Computed values

Q: What does LAK on r²SCAN geometries give for a Zn atom (bonded to 4 O; 3.54 Å from the defect) at an O vacancy holding one H (charge +1; as H on metal; the missing O was bonded to 1 In and 3 Zn; nearest metals Zn at 2.0 Å, Zn at 2.1 Å, In at 2.4 Å, Zn at 2.8 Å and Zn at 3.4 Å) in amorphous In-Zn oxide (In:Zn = 1:3) (remark: such values missed their lab check; a learned potential made the glass)?
A: The ⁶⁷Zn quadrupolar coupling constant C_Q is 23.0 MHz.

Q: What does r²SCAN give for a Zn atom (bonded to 4 O at 1.95 to 2.03 Å) (the lower in coupling of 2 such) in amorphous In-Zn-O with In:Zn = 1:2 (undefected host, quenched structure no. 3) (remark: such values missed their lab check; a learned potential made the glass)?
A: The ⁶⁷Zn quadrupolar coupling constant C_Q is 14.8 MHz and the asymmetry parameter η of the electric field gradient tensor is 0.77.

Q: What does r²SCAN give for a Zn atom (bonded to 4 O; 3.95 Å from the defect) at an O vacancy holding two H (charge 0; as two H on metals; the missing O was bonded to 1 Ga and 3 Zn; nearest metals Zn at 2.0 Å, Ga at 2.2 Å, Zn at 2.3 Å, Zn at 2.3 Å and Ga at 3.3 Å) in amorphous Ga-Zn-O with Ga:Zn = 1:2 (remark: such values missed their lab check; a learned potential made the glass; the sign means little, as η is near 1)?
A: The ⁶⁷Zn quadrupolar coupling constant C_Q is -19.4 MHz and the asymmetry parameter η of the electric field gradient tensor is 0.97.

Task: estimate the HSE06 on r²SCAN geometries result for a Zn atom (neighbours O at 1.99, 2.01, 2.03 and 2.08 Å; nearest metal Zn at 2.96 Å; 2.26 Å from the defect) at interstitial H (charge +1; as a hydroxyl; nearest metals Zn at 2.3 Å, Zn at 2.3 Å, Zn at 2.6 Å, In at 2.6 Å and In at 2.8 Å) in amorphous In-Zn-O with In:Zn = 1:1 (remark: such values missed their lab check; a learned potential made the glass).
Answer: ⁶⁷Zn quadrupolar coupling constant C_Q 21.9 MHz and asymmetry parameter η of the electric field gradient tensor 0.46

Task: estimate the HSE06 on r²SCAN geometries result for a Zn atom (bonded to 5 O; 3.64 Å from the defect) at an O vacancy (charge 0; the missing O was bonded to 1 Ga and 3 Zn; nearest metals Zn at 1.7 Å, Zn at 1.7 Å, Zn at 1.9 Å, Ga at 2.1 Å and Ga at 3.3 Å) in amorphous oxide with a metal composition of In:Ga:Zn = 1:3:6 (remark: such values missed their lab check; a learned potential made the glass).
Answer: ⁶⁷Zn quadrupolar coupling constant C_Q -31.9 MHz

Q: What does r²SCAN give for a Zn atom (bonded to 4 O; 2.84 Å from the defect) at interstitial H (charge +1; as a hydroxyl; nearest metals Ga at 2.5 Å, Ga at 2.6 Å, Ga at 2.6 Å, Zn at 2.7 Å and In at 2.8 Å) in amorphous In-Ga-Zn oxide (In:Ga:Zn = 2:3:1) (remark: such values missed their lab check; a learned potential made the glass)?
A: The ⁶⁷Zn quadrupolar coupling constant C_Q is 17.8 MHz and the asymmetry parameter η of the electric field gradient tensor is 0.69.

Q: What does LAK on r²SCAN geometries give for a Zn atom (bonded to 4 O; to 6 O without the defect; 2.60 Å from the defect) at an O vacancy (charge 0; the missing O was bonded to 3 Ga and 1 Zn; nearest metals Ga at 1.4 Å, Ga at 1.8 Å, Zn at 2.6 Å, Ga at 2.8 Å and Ga at 3.5 Å) in amorphous Ga-Zn-O with Ga:Zn = 5:1 (remark: such values missed their lab check; a learned potential made the glass; includes a lasting rearrangement of the glass)?
A: The ⁶⁷Zn quadrupolar coupling constant C_Q is 14.1 MHz.

Q: What does HSE06 on r²SCAN geometries give for a Zn atom (bonded to 4 O; 3.23 Å from the defect) at interstitial H (charge +1; as a hydroxyl; nearest metals Zn at 2.5 Å, Zn at 2.5 Å, Zn at 2.6 Å, Zn at 2.8 Å and Zn at 2.9 Å) in amorphous Ga-Zn oxide (Ga:Zn = 1:5) (remark: such values missed their lab check; a learned potential made the glass; includes a lasting rearrangement of the glass)?
A: The ⁶⁷Zn quadrupolar coupling constant C_Q is -15.1 MHz.

Q: What does HSE06 on r²SCAN geometries give for a Zn atom (bonded to 4 O; 3.32 Å from the defect) at interstitial H (charge -1; as H on metal; nearest metals Zn at 1.9 Å, In at 1.9 Å, Zn at 2.2 Å, Zn at 2.5 Å and Zn at 3.2 Å) in amorphous In-Ga-Zn oxide (In:Ga:Zn = 1:1:4) (remark: such values missed their lab check; a learned potential made the glass; usually not the lowest form at this charge; includes a lasting rearrangement of the glass)?
A: The ⁶⁷Zn quadrupolar coupling constant C_Q is 13.7 MHz.

Task: estimate the r²SCAN result for a Zn atom (bonded to 4 O; 3.76 Å from the defect) at an O vacancy (charge 0; the missing O was bonded to 1 In and 3 Zn; nearest metals In at 2.1 Å, Zn at 2.2 Å, Zn at 2.5 Å, Zn at 2.7 Å and Zn at 3.1 Å) in amorphous In-Zn-O with In:Zn = 1:5 (remark: such values missed their lab check; a learned potential made the glass; it may ionize in a larger cell).
Answer: ⁶⁷Zn quadrupolar coupling constant C_Q -18.1 MHz and asymmetry parameter η of the electric field gradient tensor 0.73

Q: What does r²SCAN give for a Zn atom (with a share of the trapped electrons; neighbours O at 2.05, 2.05 and 2.09 Å; nearest metal Ga at 2.54 Å; 2.11 Å from the defect) at an O vacancy holding one H (charge -1; as H on metal; the missing O was bonded to 2 Ga and 2 Zn; nearest metals Ga at 1.8 Å, Zn at 2.1 Å, Zn at 2.1 Å, Ga at 2.4 Å and Ga at 3.3 Å) in amorphous Ga-Zn-O with Ga:Zn = 2:1 (remark: such values missed their lab check; a learned potential made the glass; metals trap two of the electrons; includes a lasting rearrangement of the glass)?
A: The ⁶⁷Zn quadrupolar coupling constant C_Q is -12.4 MHz and the asymmetry parameter η of the electric field gradient tensor is 0.49.

Q: What does HSE06 on r²SCAN geometries give for a Zn atom (bonded to 4 O at 1.97 to 2.00 Å) in amorphous oxide with a metal composition of In:Ga:Zn = 5:1:3 (undefected host, quenched structure no. 5) (remark: such values missed their lab check; a learned potential made the glass; the sign means little, as η is near 1)?
A: The ⁶⁷Zn quadrupolar coupling constant C_Q is -17.9 MHz.

Task: estimate the LAK on r²SCAN geometries result for a Zn atom (bonded to 4 O; 3.80 Å from the defect) at interstitial H (charge -1; as H on metal; nearest metals Zn at 1.6 Å, In at 1.9 Å, Zn at 2.4 Å, Zn at 2.5 Å and Ga at 2.9 Å) in amorphous oxide with a metal composition of In:Ga:Zn = 2:1:3 (remark: such values missed their lab check; a learned potential made the glass; usually not the lowest form at this charge).
Answer: ⁶⁷Zn quadrupolar coupling constant C_Q -19.2 MHz

Task: estimate the r²SCAN result for a Zn atom (bonded to 4 O; 3.11 Å from the defect) at interstitial H (charge -1; as a hydroxyl; nearest metals Ga at 2.5 Å, In at 2.7 Å, In at 3.0 Å, Ga at 3.1 Å and Zn at 3.1 Å) in amorphous oxide with a metal composition of In:Ga:Zn = 1:2:1 (remark: such values missed their lab check; a learned potential made the glass; it may ionize in a larger cell; metals trap two of the electrons, and in HSE06 such forms are almost never as stable as charge +1).
Answer: ⁶⁷Zn quadrupolar coupling constant C_Q -22.1 MHz and asymmetry parameter η of the electric field gradient tensor 0.53

Q: What does LAK on r²SCAN geometries give for a Zn atom (bonded to 4 O; 3.40 Å from the defect) at an O vacancy holding one H (charge -1; as H on metal; the missing O was bonded to 2 Ga and 1 Zn; nearest metals Ga at 1.2 Å, Ga at 1.7 Å, Zn at 2.7 Å, Ga at 3.5 Å and Zn at 3.6 Å) in amorphous Ga-Zn oxide (Ga:Zn = 1:1) (remark: such values missed their lab check; a learned potential made the glass; metals trap two of the electrons)?
A: The ⁶⁷Zn quadrupolar coupling constant C_Q is 24.0 MHz.

Q: What does r²SCAN give for a Zn atom (bonded to 4 O at 1.94 to 1.98 Å) in amorphous In-Zn oxide (In:Zn = 2:1) (defect-free, quenched sample 3) (remark: such values missed their lab check; a learned potential made the glass)?
A: The ⁶⁷Zn quadrupolar coupling constant C_Q is 18.2 MHz and the asymmetry parameter η of the electric field gradient tensor is 0.78.

Task: estimate the r²SCAN result for a Zn atom (neighbours O at 1.90, 2.05 and 2.08 Å; H at 1.66 Å; nearest metal Zn at 2.81 Å; 1.66 Å from the defect) at an O vacancy holding one H (charge -1; as H on metal; the missing O was bonded to 1 In, 1 Ga and 1 Zn; nearest metals In at 1.9 Å, Ga at 2.0 Å, Zn at 2.4 Å, In at 2.5 Å and Ga at 3.0 Å) in amorphous In-Ga-Zn oxide (In:Ga:Zn = 3:2:1) (remark: such values missed their lab check; a learned potential made the glass; it may ionize in a larger cell; metals trap two of the electrons, and in HSE06 such forms are almost never as stable as charge +1; includes a lasting rearrangement of the glass).
Answer: ⁶⁷Zn quadrupolar coupling constant C_Q 29.5 MHz and asymmetry parameter η of the electric field gradient tensor 0.46

Task: estimate the LAK on r²SCAN geometries result for a Zn atom (bonded to 4 O; to 3 O without the defect; 2.58 Å from the defect) at interstitial H (charge +1; as a hydroxyl; nearest metals Ga at 2.4 Å, Zn at 2.6 Å, In at 2.7 Å, Ga at 3.2 Å and Zn at 3.3 Å) in a-InGaZnO4 (low density, 4.75 g/cc) (remark: such values missed their lab check; a learned potential made the glass; includes a lasting rearrangement of the glass).
Answer: ⁶⁷Zn quadrupolar coupling constant C_Q -38.4 MHz

Q: What does LAK on r²SCAN geometries give for a Zn atom (bonded to 5 O; 2.50 Å from the defect) at an O vacancy holding two H (charge +2; as one H on metal and a hydroxyl; the missing O was bonded to 2 Ga and 2 Zn; nearest metals Zn at 1.5 Å, Ga at 1.9 Å, Zn at 2.2 Å, Ga at 2.3 Å and Ga at 3.3 Å) in amorphous oxide with a metal composition of In:Ga:Zn = 1:3:2 (remark: such values missed their lab check; a learned potential made the glass)?
A: The ⁶⁷Zn quadrupolar coupling constant C_Q is -15.1 MHz.

Q: What does LAK on r²SCAN geometries give for a Zn atom (bonded to 4 O; 3.19 Å from the defect) at an O vacancy (charge 0; the missing O was bonded to 1 In, 1 Ga and 1 Zn; nearest metals In at 2.3 Å, Zn at 2.3 Å, Ga at 2.6 Å, Ga at 2.6 Å and Zn at 3.2 Å) in amorphous In-Ga-Zn oxide (In:Ga:Zn = 1:4:1) (remark: such values missed their lab check; a learned potential made the glass; it may ionize in a larger cell; includes a lasting rearrangement of the glass)?
A: The ⁶⁷Zn quadrupolar coupling constant C_Q is -18.3 MHz.

Task: estimate the r²SCAN result for a Zn atom (bonded to 4 O at 1.96 to 2.00 Å) in amorphous In-Ga-Zn oxide (In:Ga:Zn = 5:1:6) (defect-free, quenched sample 6) (remark: such values missed their lab check; a learned potential made the glass).
Answer: ⁶⁷Zn quadrupolar coupling constant C_Q 15.9 MHz and asymmetry parameter η of the electric field gradient tensor 0.36

Q: What does r²SCAN give for a Zn atom (neighbours O at 1.96 and 1.97 Å; H at 1.64 Å; nearest metal Zn at 2.73 Å; 1.47 Å from the defect) at an O vacancy with one H 2.3 Å away (charge -1; as H on metal; the missing O was bonded to 1 In and 2 Zn; the metals nearest to the vacant site are Zn at 1.5 Å, Zn at 1.6 Å, In at 1.8 Å, In at 3.0 Å and In at 3.7 Å) in amorphous In-Zn-O with In:Zn = 5:1 (remark: such values missed their lab check; a learned potential made the glass; it may ionize in a larger cell; metals trap two of the electrons, and in HSE06 such forms are almost never as stable as charge +1)?
A: The ⁶⁷Zn quadrupolar coupling constant C_Q is 8.5 MHz and the asymmetry parameter η of the electric field gradient tensor is 0.82.

Task: estimate the LAK on r²SCAN geometries result for a Zn atom (bonded to 4 O; 2.40 Å from the defect) at an O vacancy holding two H (charge +2; as one H on metal and a hydroxyl; the missing O was bonded to 3 In and 1 Zn; nearest metals Zn at 1.9 Å, In at 2.1 Å, In at 2.2 Å, Ga at 3.7 Å and In at 3.8 Å) in amorphous oxide with a metal composition of In:Ga:Zn = 2:1:2 (remark: such values missed their lab check; a learned potential made the glass; the sign means little, as η is near 1).
Answer: ⁶⁷Zn quadrupolar coupling constant C_Q 4.9 MHz

Task: estimate the r²SCAN result for a Zn atom (bonded to 5 O at 2.01 to 2.28 Å) in amorphous oxide with a metal composition of In:Ga:Zn = 1:1:2 (undefected host, quenched structure no. 8) (remark: such values missed their lab check; a learned potential made the glass).
Answer: ⁶⁷Zn quadrupolar coupling constant C_Q 8.2 MHz and asymmetry parameter η of the electric field gradient tensor 0.39